Calculated properties

1. Al3Nb (space group I4/mmm), Ni atom occupying a Nb lattice site, tetragonal D0_22-ordered, space group I4/mmm (No. 139): LAK + defect scattering theory (remark: not checked against measurements; only the initial slope, as a whole at.% may add far less) Tr(Δρ_0)/(3c) (c → 0) 106 μΩ cm per at.%
2. AlIr (space group Pm-3m), Cu atom occupying an Ir lattice site: r2SCAN + defect scattering theory (remark: not checked against measurements; spin-orbit coupling would change it) specific residual resistivity (dilute limit) 5.40 μΩ cm per at.%
3. AlCu (space group C2/m), Cu-on-Al antisite defect, crystallographic position 2d, occupied by Al in the ideal crystal, for the cell choice having β = 125°: r2SCAN + defect scattering theory (remark: not checked against measurements) Tr(Δρ_0)/(3c) (c → 0) 2.88 μΩ cm per at.%, a-axis residual resistivity per atomic percent in the dilute limit 3.64 μΩ cm per at.%, specific residual resistivity along the b axis (dilute limit) 2.32 μΩ cm per at.%, c-axis residual resistivity per atomic percent in the dilute limit 2.55 μΩ cm per at.%
4. Al3Sc (space group Pm-3m), Ga atom occupying a Sc lattice site: RPBE + defect scattering theory (remark: not checked against measurements) specific residual resistivity (dilute limit) 12.3 μΩ cm per at.%
5. Al3Zr (space group I4/mmm), Ru atom occupying a Zr lattice site, Al3Zr-type structure: LAK + defect scattering theory (remark: not checked against measurements) Tr(Δρ_0)/(3c) (c → 0) 61.5 μΩ cm per at.%
6. Au (space group Fm-3m), Ni at a substitutional site: PBEsol + defect scattering theory specific residual resistivity (dilute limit) 0.296 μΩ cm per at.%
7. Si2Ta (space group P6222), interstitial N: LAK + defect scattering theory (remark: not checked against measurements) Tr(Δρ_0)/(3c) (c → 0) 44.3 μΩ cm per at.%
8. CoSi (space group P213), off-center C_Co: LAK + defect scattering theory (remark: not checked against measurements; only the initial slope, as a whole at.% may add far less; may not be converged with the cell's size) specific residual resistivity (dilute limit) 2310 μΩ cm per at.%
9. Ni2Al3 (space group P-3m1), Ti on Al's site, the 1a Al site: r2SCAN + defect scattering theory (remark: not checked against measurements) Tr(Δρ_0)/(3c) (c → 0) 16.5 μΩ cm per at.%, a-axis residual resistivity per atomic percent in the dilute limit 14.8 μΩ cm per at.%, c-axis residual resistivity per atomic percent in the dilute limit 19.7 μΩ cm per at.%
10. NbSi2 (space group P6222), Nb self-interstitial: PBEsol + defect scattering theory (remark: not checked against measurements; less reliable, as a host atom has left its site) Tr(Δρ_0)/(3c) (c → 0) 76.9 μΩ cm per at.%
11. Si2Ti (space group Fddd), In atom occupying a Si lattice site, lattice parameters ordered a < b < c: r2SCAN + defect scattering theory (remark: not checked against measurements) Tr(Δρ_0)/(3c) (c → 0) 5.94 μΩ cm per at.%, a-axis residual resistivity per atomic percent in the dilute limit 5.46 μΩ cm per at.%, specific residual resistivity along the b axis (dilute limit) 5.71 μΩ cm per at.%, c-axis residual resistivity per atomic percent in the dilute limit 6.66 μΩ cm per at.%
12. RhSi (space group Pnma), Si self-interstitial: LAK + defect scattering theory (remark: not checked against measurements; only the initial slope, as a whole at.% may add far less; may not be converged with the cell's size; may depend on the cell's size) Tr(Δρ_0)/(3c) (c → 0) 209 μΩ cm per at.%